La<sub>3</sub>TaN<sub>4</sub> (Pmn2<sub>1</sub>) by r2SCAN → E above hull 46 meV per atom
BiGeTeO<sub>6</sub> (P-31c) by r2SCAN → E above hull 152 meV per atom, cohesive energy (E<sub>coh</sub>) 4.10 eV per atom, formation energy per atom including spin-orbit coupling -1.207 eV per atom
Mg<sub>2</sub>In<sub>6</sub>Bi (C2/m) by r2SCAN → E above hull 93 meV per atom
ZnIn<sub>4</sub> (I4/mmm) by r2SCAN → E above hull 71 meV per atom
Sr<sub>2</sub>CrO<sub>4</sub> (Cmce) by r2SCAN+U → E above hull 0.0 meV per atom, calculated density 5.31 g/cm^3
SmCoC2 (Amm2) by r2SCAN → E above hull 16 meV per atom
TiTa<sub>2</sub>O<sub>6</sub> (P-1) by r2SCAN → E above hull 26 meV per atom, cohesive energy (E<sub>coh</sub>) 7.22 eV per atom, DOS at the Fermi level 0.16 per eV per atom, unrenormalized Sommerfeld coefficient γ<sub>0</sub> 3.42 mJ/(mol K²), calculated density 8.21 g/cm^3, formation energy per atom including spin-orbit coupling -3.038 eV per atom
Sm<sub>5</sub>Ge<sub>3</sub>C (P6<sub>3</sub>/mcm) by r2SCAN → E above hull 63 meV per atom
VAl (Cmmm) by r2SCAN → E above hull 40 meV per atom
In<sub>9</sub>Ga<sub>2</sub>Bi (P4/mmm) by r2SCAN → E above hull 87 meV per atom
SmGa (Cmcm) by r2SCAN → E above hull 0.0 meV per atom
In<sub>2</sub>Sn (Fm-3m) by r2SCAN → E above hull 68 meV per atom